Computed values

a-SiO2 (4.1 Si-CH3/nm²), etch step (*O)2Si(CH3)2 + HF(g) + H2O(g) → (*O)2SiF(CH3) + CH4(g) + H2O(g) (HF replacing CH3, with H2O as the proton's relay), reacting Si: initial d(Si-O) = 1.64, 1.65 Å, d(Si-C) = 1.84, 1.85 Å, 1.85 Å bond broken, 1.45 nm² supercell; transition-state theory on RPBE//r2SCAN+rVV10 (remark: r2SCAN+rVV10 missed its lab check on barriers; may include the release of crowding strain; one patch of a glass that a learned potential made; one site of one small amorphous model); log10 of the forward rate constant (s⁻¹) at 25 °C, starting from the adsorbed reactant -29.6; log10 of the forward rate constant (s⁻¹) at 250 °C, starting from the adsorbed reactant -12.5; log10 of the forward rate constant (s⁻¹) at 600 °C, starting from the adsorbed reactant -3.4